DFT results

Task: estimate the SCAN result for Ga2AlSb3 [Cm] (Cm atomic arrangement) (remark: doubtful: it includes the strain energy of another functional's geometry).
Answer: energy relative to the Cc order -0.182 meV/atom